Relaxed structures from a DFT study of W on Si's site at the Si core of the 90° Shockley partial in SiC (F-43m)

They can include metastable forms and reference structures, such as a clean host or a free molecule. Learned potentials proposed many of the starting structures, and made any amorphous part.

The defect in the dipole's cell (C288Si287W, charge +2), relaxed in r2SCAN:
576
Lattice="15.0888 -15.1411 0.0158 16.9147 15.1411 -0.0209 0 0 12.3218" pbc="T T T"
C 12.053 -10.415 0.009
Si 13.835 -9.78 0.009
C 8.441 -7.883 0.016
Si 15.609 -7.255 0.005
C 15.645 -5.363 0.004
C 20.927 -5.383 0.006
Si 22.7 -4.787 0.022
Si 6.587 -4.704 0.005
Si 12.096 -4.717 0.004
Si 17.437 -4.735 0.002
C 22.753 -2.902 0.024
C 27.842 -2.918 0.007
C 6.502 -2.805 0.004
Si 2.85 -2.195 0.003
Si 14.058 -2.19 0
C 2.608 -0.309 0.029
C 14.306 -0.31 0.001
Si 0.799 0.323 0.002
Si 6.033 0.372 0.012
C 16.285 2.213 -0.003
C 27.267 2.157 0.005
Si 18.088 2.844 -0.006
Si 29.041 2.827 -0.007
Si 12.835 2.905 -0.002
C 18.156 4.734 0
C 23.549 4.681 0.028
C 12.868 4.765 0.005
Si 25.35 5.322 0.004
Si 14.633 5.38 0.002
Si 19.951 5.352 0.004
C 9.339 7.242 -0.004
C 14.634 7.255 0.006
C 19.965 7.252 0.002
Si 11.103 7.854 0.019
Si 16.398 7.887 -0.001
Si 21.75 7.881 0.005
C 11.079 9.714 0.047
C 16.358 9.773 -0.004
C 21.725 9.788 -0.003
Si 12.824 10.355 0.005
Si 18.118 10.406 -0.009
C 18.017 12.296 -0.018
Si 14.464 12.907 -0.018
Si 10.946 0.505 0.123
Si 23.546 2.752 0.065
Si 24.523 -2.325 0.17
C 25.057 -0.501 0.606
Si 8.836 0.545 1.107
C 26.589 -0.494 1.316
C 13.05 -12.935 1.546
Si 14.81 -12.295 1.549
C 14.736 -10.405 1.548
C 20.03 -10.37 1.531
Si 16.504 -9.771 1.546
C 11.131 -7.889 1.546
C 16.49 -7.884 1.545
C 21.775 -7.883 1.537
Si 12.933 -7.259 1.547
Si 18.262 -7.251 1.543
Si 23.545 -7.292 1.549
C 12.968 -5.351 1.547
C 18.293 -5.37 1.543
C 7.541 -5.304 1.548
Si 20.069 -4.754 1.545
Si 9.36 -4.726 1.523
Si 14.781 -4.731 1.545
C 20.152 -2.87 1.539
C 3.793 -2.821 1.549
C 14.89 -2.835 1.546
C 9.435 -2.736 1.453
Si 16.713 -2.202 1.538
Si 5.544 -2.144 1.543
Si 11.429 -2.124 1.536
C 22.174 -0.383 1.489
C 16.946 -0.317 1.525
Si 18.773 0.311 1.498
Si 30.167 0.311 1.511
C 3.257 2.229 1.533
C 13.659 2.227 1.54
C 18.966 2.199 1.528
C 8.453 2.324 1.461
Si 20.8 2.801 1.533
Si 4.976 2.906 1.515
Si 15.44 2.857 1.539
Si 10.212 2.963 1.522
C 15.499 4.739 1.542
C 20.847 4.708 1.543
C 26.243 4.664 1.539
C 10.221 4.8 1.537
Si 6.694 5.405 1.506
Si 11.993 5.388 1.544
Si 17.278 5.369 1.54
C 22.663 7.248 1.549
C 17.288 7.258 1.541
Si 13.747 7.875 1.547
Si 19.066 7.886 1.54
C 13.71 9.749 1.548
C 19.032 9.783 1.536
Si 15.457 10.395 1.536
Si 20.803 10.421 1.531
C 15.364 12.28 1.523
Si 17.097 12.93 1.522
C 16.883 14.821 1.517
Si 11.131 -9.812 1.551
Si 7.538 -7.252 1.557
C 23.541 -5.447 1.559
Si 25.29 -4.838 1.625
Si 21.927 -2.274 1.554
Si 26.963 -2.33 1.555
C 5.325 -0.261 1.608
C 11.783 -0.282 1.587
Si 3.459 0.348 1.561
Si 13.538 0.345 1.557
Si 26.268 2.721 1.552
Si 22.653 5.32 1.567
C 11.988 7.245 1.556
C 25.262 -2.996 1.715
C 24.385 2.106 1.656
Si 23.922 0.229 1.869
C 9.182 -0.198 2.889
W 8.529 -2.045 3.031
C 29.275 -0.336 3.011
Si 21.346 0.267 3.019
Si 27.399 0.262 2.963
Si 7.575 2.955 3.008
C 7.58 4.8 3.04
C 15.712 -12.926 3.088
Si 17.458 -12.284 3.092
C 12.05 -10.423 3.089
C 17.393 -10.402 3.086
Si 13.833 -9.785 3.087
Si 19.146 -9.759 3.08
C 8.441 -7.888 3.096
C 13.823 -7.886 3.086
C 19.131 -7.889 3.082
Si 10.24 -7.258 3.085
Si 15.61 -7.258 3.085
Si 20.895 -7.273 3.08
C 15.647 -5.366 3.084
C 20.903 -5.418 3.085
C 10.264 -5.315 3.074
Si 22.669 -4.846 3.092
Si 6.623 -4.686 3.094
Si 12.097 -4.713 3.088
Si 17.437 -4.736 3.083
C 22.676 -3.021 3.089
C 27.845 -2.904 3.102
C 12.193 -2.806 3.099
C 17.541 -2.848 3.08
C 6.549 -2.697 3.089
Si 2.841 -2.198 3.088
Si 14.065 -2.186 3.092
Si 19.334 -2.224 3.077
C 2.617 -0.308 3.087
C 14.313 -0.304 3.112
C 19.552 -0.336 3.057
Si 0.811 0.324 3.07
Si 16.126 0.329 3.086
Si 10.951 0.408 3.092
C 16.293 2.214 3.078
C 21.662 2.155 3.096
C 27.242 2.162 3.065
C 5.827 2.342 3.066
C 11.038 2.267 3.06
Si 18.096 2.841 3.073
Si 29.03 2.816 3.06
Si 12.815 2.877 3.076
C 12.853 4.746 3.083
C 18.161 4.734 3.078
C 23.546 4.678 3.129
Si 25.351 5.316 3.087
Si 9.342 5.404 3.073
Si 14.626 5.37 3.082
Si 19.957 5.353 3.083
C 14.629 7.247 3.085
C 9.337 7.252 3.082
C 19.972 7.26 3.08
Si 11.106 7.849 3.102
Si 16.394 7.883 3.081
Si 21.761 7.888 3.085
C 11.088 9.699 3.129
C 16.355 9.769 3.077
C 21.745 9.817 3.076
Si 12.823 10.358 3.094
Si 18.114 10.404 3.073
C 18.012 12.293 3.064
Si 14.459 12.916 3.056
Si 5.996 0.494 3.208
Si 23.534 2.751 3.186
Si 24.357 -2.35 3.267
C 23.846 -0.515 3.731
Si 8.098 0.523 4.271
C 22.308 -0.503 4.405
C 26.733 -0.382 4.548
C 8.442 2.322 4.54
C 13.036 -12.939 4.622
Si 14.804 -12.301 4.627
C 14.732 -10.409 4.629
C 20.029 -10.367 4.628
Si 11.149 -9.79 4.631
Si 16.501 -9.774 4.627
C 11.141 -7.877 4.626
C 16.487 -7.887 4.626
C 21.777 -7.882 4.62
Si 7.538 -7.253 4.639
Si 12.939 -7.254 4.626
Si 18.259 -7.255 4.622
Si 23.546 -7.282 4.637
C 12.974 -5.352 4.624
C 18.288 -5.377 4.624
C 23.543 -5.43 4.645
C 7.544 -5.305 4.633
Si 20.063 -4.767 4.623
Si 9.364 -4.73 4.621
Si 14.785 -4.732 4.625
C 20.138 -2.894 4.621
C 3.776 -2.839 4.628
C 14.897 -2.841 4.628
C 9.442 -2.743 4.621
Si 21.91 -2.33 4.612
Si 26.957 -2.274 4.632
Si 16.715 -2.203 4.623
C 16.948 -0.318 4.622
Si 3.405 0.339 4.645
Si 18.753 0.315 4.604
Si 30.146 0.308 4.57
C 3.252 2.229 4.62
C 13.647 2.228 4.621
C 18.954 2.205 4.618
Si 20.78 2.817 4.622
Si 26.339 2.801 4.638
Si 4.974 2.911 4.619
Si 10.205 2.913 4.601
Si 15.437 2.853 4.618
C 15.496 4.737 4.622
C 20.84 4.718 4.627
C 26.279 4.709 4.622
C 10.215 4.769 4.608
Si 22.646 5.332 4.65
Si 6.696 5.402 4.592
Si 11.987 5.376 4.627
Si 17.278 5.365 4.62
C 11.985 7.237 4.638
C 17.287 7.255 4.62
C 22.661 7.255 4.631
Si 13.746 7.869 4.627
Si 19.064 7.881 4.621
C 13.712 9.741 4.628
C 19.028 9.776 4.614
Si 15.456 10.396 4.616
Si 20.797 10.412 4.618
C 15.363 12.285 4.602
Si 17.098 12.931 4.603
C 16.884 14.824 4.584
Si 25.299 -4.827 4.684
C 25.276 -2.976 4.74
Si 5.509 -2.145 4.651
Si 11.38 -2.13 4.65
C 5.16 -0.284 4.681
C 11.595 -0.257 4.695
Si 13.472 0.354 4.651
C 24.558 2.14 4.741
Si 24.988 0.256 4.954
C 7.823 -0.282 5.97
Si 21.519 0.257 6.049
Si 8.27 -2.126 6.138
C 19.64 -0.339 6.103
C 29.358 -0.34 6.126
Si 27.564 0.261 6.082
C 21.693 2.156 6.138
C 5.873 2.255 6.143
Si 7.584 2.938 6.105
C 7.579 4.787 6.124
Si 9.344 5.391 6.148
C 18.018 12.296 6.148
Si 14.464 12.907 6.144
C 15.706 -12.926 6.17
Si 17.452 -12.283 6.171
C 12.053 -10.415 6.172
C 17.393 -10.398 6.167
Si 13.835 -9.78 6.171
Si 19.145 -9.742 6.161
C 8.441 -7.883 6.179
C 13.822 -7.882 6.169
C 19.136 -7.871 6.162
Si 10.24 -7.255 6.167
Si 15.609 -7.256 6.167
Si 20.906 -7.254 6.161
C 15.646 -5.364 6.168
C 20.927 -5.383 6.166
C 10.272 -5.327 6.154
Si 22.7 -4.787 6.183
Si 6.587 -4.705 6.177
Si 12.098 -4.718 6.163
Si 17.437 -4.735 6.165
C 22.753 -2.902 6.185
C 27.841 -2.918 6.168
C 6.503 -2.808 6.163
C 12.206 -2.821 6.166
C 17.544 -2.846 6.164
Si 2.851 -2.196 6.179
Si 14.058 -2.192 6.167
Si 19.344 -2.221 6.154
C 2.611 -0.308 6.192
C 14.305 -0.312 6.167
Si 0.801 0.323 6.164
Si 16.109 0.327 6.154
Si 6.036 0.368 6.184
C 16.285 2.213 6.16
C 27.267 2.157 6.167
C 11.076 2.349 6.153
Si 18.088 2.843 6.156
Si 23.546 2.752 6.227
Si 29.041 2.827 6.155
Si 12.833 2.905 6.162
C 18.155 4.733 6.162
C 23.549 4.681 6.19
C 12.868 4.766 6.166
Si 25.35 5.322 6.167
Si 14.633 5.38 6.164
Si 19.951 5.352 6.166
C 9.339 7.241 6.158
C 14.635 7.255 6.167
C 19.965 7.252 6.163
Si 11.103 7.853 6.181
Si 16.398 7.887 6.161
Si 21.75 7.881 6.169
C 11.079 9.714 6.208
C 16.358 9.773 6.157
C 21.725 9.787 6.156
Si 12.824 10.355 6.167
Si 18.118 10.406 6.155
Si 24.523 -2.325 6.331
Si 10.924 0.51 6.304
C 25.056 -0.501 6.767
Si 8.822 0.515 7.332
C 26.589 -0.494 7.477
C 9.404 -2.733 7.601
C 8.451 2.32 7.624
C 13.05 -12.935 7.708
Si 14.81 -12.295 7.711
C 14.737 -10.405 7.71
C 20.03 -10.368 7.69
Si 11.13 -9.808 7.714
Si 16.504 -9.771 7.708
C 11.129 -7.884 7.71
C 16.49 -7.885 7.706
C 21.775 -7.884 7.697
Si 12.931 -7.255 7.71
Si 18.262 -7.251 7.704
Si 23.546 -7.292 7.711
Si 7.54 -7.239 7.721
C 18.293 -5.37 7.705
C 23.541 -5.447 7.72
C 7.545 -5.297 7.708
C 12.964 -5.349 7.71
Si 20.069 -4.754 7.706
Si 9.359 -4.669 7.673
Si 14.776 -4.73 7.708
C 20.152 -2.871 7.701
C 3.814 -2.815 7.717
C 14.884 -2.836 7.712
Si 21.927 -2.273 7.715
Si 26.962 -2.33 7.716
Si 16.707 -2.203 7.702
Si 5.588 -2.143 7.736
Si 11.347 -2.142 7.689
C 22.175 -0.383 7.65
C 11.762 -0.296 7.749
C 16.943 -0.318 7.688
Si 3.468 0.347 7.725
Si 13.512 0.335 7.721
Si 18.771 0.311 7.66
Si 30.168 0.311 7.672
C 3.258 2.229 7.693
C 13.652 2.221 7.702
C 18.965 2.199 7.69
Si 26.268 2.723 7.713
Si 20.8 2.802 7.695
Si 4.977 2.908 7.677
Si 15.433 2.853 7.702
Si 10.204 2.954 7.686
C 15.497 4.737 7.703
C 20.848 4.709 7.704
C 26.243 4.666 7.701
C 10.22 4.796 7.698
Si 22.654 5.324 7.729
Si 6.695 5.404 7.667
Si 11.991 5.385 7.706
Si 17.277 5.368 7.702
C 11.988 7.243 7.717
C 17.289 7.259 7.702
C 22.665 7.252 7.71
Si 13.746 7.874 7.708
Si 19.067 7.888 7.702
C 13.71 9.749 7.71
C 19.036 9.786 7.697
Si 15.457 10.395 7.698
Si 20.81 10.427 7.698
C 15.364 12.28 7.685
Si 17.097 12.93 7.686
C 16.883 14.821 7.679
Si 25.29 -4.838 7.786
C 5.332 -0.258 7.775
C 24.386 2.106 7.818
C 25.262 -2.996 7.876
Si 23.922 0.23 8.031
C 9.095 -0.277 9.055
Si 27.399 0.263 9.124
C 15.712 -12.926 9.249
C 17.394 -10.402 9.247
Si 13.833 -9.783 9.248
Si 19.147 -9.759 9.241
C 13.822 -7.885 9.248
C 19.131 -7.889 9.243
Si 15.609 -7.257 9.246
Si 20.895 -7.274 9.24
Si 10.233 -7.234 9.246
C 15.645 -5.366 9.246
C 20.904 -5.418 9.245
C 10.252 -5.297 9.234
Si 12.08 -4.704 9.249
Si 17.435 -4.736 9.244
C 17.539 -2.849 9.242
Si 2.851 -2.198 9.248
Si 19.332 -2.224 9.238
Si 8.586 -2.096 9.18
C 2.618 -0.307 9.247
C 19.552 -0.336 9.217
C 29.275 -0.336 9.171
Si 0.814 0.324 9.231
Si 16.116 0.326 9.246
Si 21.346 0.267 9.18
C 11.017 2.238 9.22
C 16.29 2.212 9.239
C 27.243 2.163 9.226
C 5.822 2.351 9.227
Si 18.093 2.841 9.234
Si 29.03 2.817 9.221
Si 12.796 2.859 9.236
Si 7.575 2.955 9.173
C 12.847 4.735 9.244
C 18.161 4.735 9.239
C 7.58 4.802 9.201
Si 25.351 5.323 9.248
Si 9.343 5.403 9.234
Si 14.621 5.365 9.243
Si 19.958 5.356 9.243
C 14.628 7.244 9.246
C 9.337 7.252 9.243
C 19.976 7.264 9.241
Si 16.394 7.882 9.242
Si 21.767 7.901 9.246
C 16.356 9.769 9.238
C 21.758 9.829 9.236
Si 18.116 10.405 9.234
C 18.017 12.295 9.225
Si 14.458 12.916 9.217
Si 17.459 -12.284 9.252
C 12.049 -10.42 9.25
C 8.44 -7.883 9.258
Si 22.67 -4.846 9.253
Si 6.643 -4.643 9.254
C 22.677 -3.021 9.25
C 27.844 -2.904 9.263
C 12.16 -2.803 9.258
C 6.639 -2.667 9.251
Si 14.033 -2.188 9.252
C 14.303 -0.307 9.271
Si 10.873 0.354 9.251
C 21.662 2.156 9.257
Si 23.535 2.754 9.347
C 23.546 4.681 9.29
Si 11.106 7.848 9.263
C 11.089 9.699 9.29
Si 12.823 10.358 9.255
Si 24.357 -2.349 9.428
Si 6.004 0.505 9.374
C 23.846 -0.515 9.892
Si 8.102 0.523 10.397
C 22.308 -0.503 10.566
C 26.733 -0.381 10.709
Si 30.146 0.309 10.73
C 8.439 2.323 10.709
C 16.884 14.824 10.743
C 13.036 -12.938 10.783
Si 14.804 -12.3 10.788
C 14.733 -10.409 10.789
C 20.028 -10.364 10.79
Si 11.148 -9.785 10.791
Si 16.502 -9.774 10.787
C 11.138 -7.869 10.785
C 16.488 -7.888 10.786
C 21.777 -7.88 10.781
Si 18.259 -7.256 10.783
Si 23.546 -7.282 10.798
Si 7.539 -7.24 10.797
Si 12.936 -7.249 10.786
C 18.288 -5.377 10.785
C 23.543 -5.43 10.806
C 7.544 -5.301 10.795
C 12.968 -5.348 10.784
Si 20.063 -4.768 10.783
Si 25.299 -4.826 10.844
Si 9.355 -4.669 10.784
Si 14.779 -4.73 10.785
C 20.138 -2.895 10.781
C 3.795 -2.833 10.782
C 14.889 -2.84 10.783
C 9.396 -2.733 10.789
Si 21.91 -2.33 10.772
Si 26.957 -2.273 10.793
Si 16.709 -2.203 10.781
Si 5.55 -2.143 10.778
Si 11.302 -2.147 10.811
C 5.157 -0.282 10.84
C 16.946 -0.319 10.781
Si 3.407 0.339 10.805
Si 13.455 0.346 10.805
Si 18.752 0.315 10.763
C 3.251 2.229 10.782
C 13.641 2.223 10.781
C 18.953 2.204 10.778
Si 20.78 2.817 10.782
Si 26.339 2.803 10.798
Si 4.972 2.914 10.778
Si 10.197 2.908 10.755
Si 15.431 2.85 10.777
C 15.495 4.735 10.782
C 20.841 4.719 10.788
C 26.279 4.711 10.783
C 10.216 4.767 10.769
Si 22.647 5.336 10.81
Si 6.696 5.404 10.752
Si 11.985 5.374 10.786
Si 17.277 5.365 10.78
C 11.986 7.235 10.799
C 17.288 7.255 10.781
C 22.662 7.258 10.791
Si 13.746 7.868 10.788
Si 19.066 7.884 10.78
C 13.713 9.741 10.788
C 19.032 9.779 10.774
Si 15.456 10.395 10.776
Si 20.804 10.418 10.773
C 15.362 12.285 10.762
Si 17.098 12.931 10.76
C 25.276 -2.976 10.901
C 11.584 -0.269 10.852
C 24.558 2.14 10.902
Si 24.988 0.256 11.115
C 7.817 -0.274 12.121
Si 8.26 -2.115 12.2
Si 21.519 0.258 12.209
Si 27.565 0.261 12.242
C 15.705 -12.926 12.331
Si 17.452 -12.283 12.331
C 17.393 -10.398 12.328
Si 19.145 -9.742 12.323
C 13.822 -7.882 12.328
C 19.136 -7.871 12.324
Si 10.239 -7.253 12.327
Si 20.906 -7.254 12.322
C 10.268 -5.321 12.316
C 12.201 -2.82 12.321
C 17.543 -2.845 12.321
Si 19.344 -2.221 12.313
C 19.64 -0.339 12.263
C 29.358 -0.34 12.286
Si 16.111 0.328 12.311
C 21.693 2.156 12.299
C 5.872 2.258 12.304
C 11.076 2.347 12.314
Si 7.582 2.944 12.254
C 7.578 4.792 12.287
Si 9.344 5.393 12.306
